Compound; Theory; Remark; Result; experimental value
Ta₂O₅(100) with a Rh(001) overlayer; r²SCAN+rVV10 with HSE06 band edges; -; n-type Schottky barrier 1.36 eV; -
HfB₂(11-20) contact to ferroelectric orthorhombic HfO₂(100); r²SCAN+rVV10 with HSE06 band edges; this method failed a lab check: a barrier's change between two metals on one substrate; "n-type Schottky barrier 2.15 eV; p-type Schottky barrier 3.89 eV"; -
Pd(100) contact to orthorhombic BaTiO₃(100); r²SCAN+rVV10 with HSE06 band edges; this method failed a lab check: a barrier's change between two metals on one substrate; "n-type Schottky barrier 0.640 eV; p-type Schottky barrier 2.88 eV"; -
MgAu(110) contact to SmSF(001); r²SCAN+rVV10 with HSE06 band edges; "this method failed a lab check: a barrier's change between two metals on one substrate; 4f levels left out"; "n-type Schottky barrier -0.261 eV; p-type Schottky barrier 2.30 eV"; -
PtTe(0001) contact to BAs(111)B; r²SCAN+rVV10 with HSE06 band edges; this method failed a lab check: a barrier's change between two metals on one substrate; "n-type Schottky barrier 1.27 eV; p-type Schottky barrier 0.483 eV"; -
Fm-3m Pt(111) on R-3m KBiS2(10-14); r²SCAN+rVV10 with HSE06 band edges; this method failed a lab check: a barrier's change between two metals on one substrate; "n-type Schottky barrier 0.0586 eV; p-type Schottky barrier 1.63 eV"; -
Cu(110)/1L-α-In₂Se₃ (tetrahedral In down) junction; r²SCAN+rVV10 with HSE06 band edges; this method failed a lab check: a barrier's change between two contacts, against spectra; "n-type Schottky barrier 0.183 eV; p-type Schottky barrier 1.36 eV"; -
Ag(111) contact to Ca₂GeO₄(010), coincidence cell 2; r²SCAN+rVV10 with HSE06 band edges; this method failed a lab check: a barrier's change between two metals on one substrate; "n-type Schottky barrier 1.70 eV; p-type Schottky barrier 3.76 eV"; -
ThN(100) contact to Ca₄Bi₂O(001); r²SCAN+rVV10 with HSE06 band edges; this method failed a lab check: a barrier's change between two metals on one substrate; "n-type Schottky barrier 0.0239 eV; p-type Schottky barrier 0.899 eV"; -
HfIr₃(110) contact to cubic La₂O₃(110); r²SCAN+rVV10 with HSE06 band edges; this method failed a lab check: a barrier's change between two metals on one substrate; "n-type Schottky barrier 1.19 eV; p-type Schottky barrier 3.72 eV"; -
Pm-3m MgAg(100) on P43212 ZnP2(001); r²SCAN+rVV10 with HSE06 band edges; this method failed a lab check: a barrier's change between two metals on one substrate; "n-type Schottky barrier 0.917 eV; p-type Schottky barrier 1.21 eV"; -
Sc₃Si₅ on AlGaAs₂(110); r²SCAN with HSE06 band edges; "this method failed a lab check: a barrier's change between two contacts on one III–V crystal; this method failed a lab check: a barrier's change between two nitrides or other such compounds on Si or Ge"; "n-type Schottky barrier 0.770 eV; p-type Schottky barrier 0.969 eV"; -
CaF₂(110) with a Cr(110) overlayer; r²SCAN+rVV10 with HSE06 band edges; -; n-type Schottky barrier 3.26 eV; -
TiW(111) [bcc (111)] contact to Si(111); r²SCAN+rVV10 with HSE06 band edges; this method failed a lab check: a barrier's change between two metals on one substrate; "n-type Schottky barrier 0.428 eV; p-type Schottky barrier 0.687 eV"; "TiW on Si: Schottky barrier for electrons 0.68 eV ((100) face, n-type Si; contact is Ti-W alloy, forward current vs temperature), Schottky barrier for holes 0.54 eV ((100) face, p-type Si; contact is Ti-W alloy, forward current vs temperature)"
Zr(0001) contact to SnS₂(0001); r²SCAN+rVV10 with HSE06 band edges; this method failed a lab check: a barrier's change between two metals on one substrate; "n-type Schottky barrier 0.986 eV; p-type Schottky barrier 1.30 eV"; -
baddeleyite-type HfO₂(111) with a Rh(111) overlayer; r²SCAN+rVV10 with HSE06 band edges; -; n-type Schottky barrier 2.34 eV; -
V(110) contact to BaCu₂S₂(001); r²SCAN+rVV10 with HSE06 band edges; this method failed a lab check: a barrier's change between two metals on one substrate; "n-type Schottky barrier 1.36 eV; p-type Schottky barrier 0.667 eV"; -
Pb(110) contact to KZnF₃(110); r²SCAN+rVV10 with HSE06 band edges; this method failed a lab check: a barrier's change between two metals on one substrate; "n-type Schottky barrier 1.21 eV; p-type Schottky barrier 5.17 eV"; -
rutile-type SiO₂(110) with a Cd(0001) overlayer; r²SCAN+rVV10 with HSE06 band edges; -; n-type Schottky barrier 2.27 eV; -
YSb(100) contact to K₂PtCl₆(100); r²SCAN+rVV10 with HSE06 band edges; this method failed a lab check: a barrier's change between two metals on one substrate; "n-type Schottky barrier 0.479 eV; p-type Schottky barrier 2.45 eV"; -
Au(111) contact to cubic CuI(111)A, coincidence cell 3; r²SCAN+rVV10 with HSE06 band edges; this method failed a lab check: a barrier's change between two metals on one substrate; "n-type Schottky barrier 1.85 eV; p-type Schottky barrier 0.703 eV"; -
P213 CoSi(100) on I4/mmm Ca4Sb2O(001); r²SCAN+rVV10 with HSE06 band edges; this method failed a lab check: a barrier's change between two metals on one substrate; "n-type Schottky barrier 0.537 eV; p-type Schottky barrier 0.827 eV"; -
Hf(0001) contact to SrN₆(001); r²SCAN+rVV10 with HSE06 band edges; this method failed a lab check: a barrier's change between two metals on one substrate; "n-type Schottky barrier 1.24 eV; p-type Schottky barrier 3.67 eV"; -
TiC(100) contact to cubic CdSe(100); r²SCAN+rVV10 with HSE06 band edges; this method failed a lab check: a barrier's change between two metals on one substrate; "n-type Schottky barrier 0.571 eV; p-type Schottky barrier 0.820 eV"; -